DFT results

Crystal & Space group & System & Functional & Remark & Result \\
\hline
MgV4GaC2 & P-6m2 & - & r2SCAN & - & density of states within about 0.2 eV of the Fermi level 0.544 states/eV per atom \\
Pb3ZrHf2 & #65 & - & AM05 & - & density of states within about 0.2 eV of the Fermi level 0.455 states/eV per atom \\
AlRh3 & #139 & at the lattice parameters of Ag3Al & r2SCAN & - & density of states within about 0.2 eV of the Fermi level 1.169 states/eV per atom; mean Fermi velocity 1.841 10⁵ m/s; Drude plasma energy (mean over directions) 2.273 eV; Drude plasma energy (in the basal plane) 2.266 eV; Drude plasma energy (along c) 2.286 eV; resistivity times mean free path, ρλ (mean over directions) 21.93 10⁻¹⁶ Ω m² \\
HfCu2P2 & #164 & - & TPSS & - & density of states within about 0.2 eV of the Fermi level 0.126 states/eV per atom \\
Zn2AgY3 & #164 & - & SOGGA & - & density of states within about 0.2 eV of the Fermi level 1.004 states/eV per atom \\
AlGaCu4TiSc & #123 & - & rMS-RPBEl & - & density of states within about 0.2 eV of the Fermi level 0.281 states/eV per atom \\
AgNi7 & #225 & at the lattice parameters of Pd7Ag & rev-vdW-DF2 & doubtful & density of states within about 0.2 eV of the Fermi level 2.062 states/eV per atom \\
NiRhAl2 & P3m1 & on the lattice of NiCuAl2 & HSE06 & - & density of states within about 0.2 eV of the Fermi level 0.419 states/eV per atom; mean Fermi velocity 5.465 10⁵ m/s \\
Cu2Au2YSr & #164 & - & WC & - & density of states within about 0.2 eV of the Fermi level 0.592 states/eV per atom \\
Zn4CuPtLa2 & #38 & - & optB86b-vdW & - & density of states within about 0.2 eV of the Fermi level 0.463 states/eV per atom \\
IrPb2O3 & #71 & - & vdW-DF-cx & - & density of states within about 0.2 eV of the Fermi level 0.292 states/eV per atom \\
Rh3PdGa2 & P2/m & - & LDA & - & density of states within about 0.2 eV of the Fermi level 0.708 states/eV per atom \\
FeMoV2 & #225 & - & vdW-DF & - & density of states within about 0.2 eV of the Fermi level 0.627 states/eV per atom \\
Mo3V & #225 & at the lattice parameters of VCr3 & LDA & - & density of states within about 0.2 eV of the Fermi level 0.479 states/eV per atom; mean Fermi velocity 7.807 10⁵ m/s \\
GaCuAu4 & #65 & - & rev-vdW-DF2 & - & density of states within about 0.2 eV of the Fermi level 0.338 states/eV per atom \\
GeSi6C & #160 & [1-100] axis strained uniaxially by +1.6% & AM05 & - & density of states within about 0.2 eV of the Fermi level 0.047 states/eV per atom \\